Computed values

Y<sub>4</sub>CoIrPd (P2/m) was studied in hybrid DFT (HSE06), where its N(E) within ~0.4 eV of E<sub>F</sub> equals 0.430 states/eV per atom.

Within PET-OMat-S (machine-learned potential), Pd<sub>2</sub>Ni<sub>2</sub>Al (I4/mmm) is found to have a modulus of rigidity (Hill average) of 33.04 GPa, an E<sub>Hill</sub> of 93.01 GPa, a C<sub>11</sub> of 172.9 GPa, a C<sub>12</sub> of 171.8 GPa, a C<sub>13</sub> of 156.5 GPa and a C<sub>33</sub> of 190.2 GPa.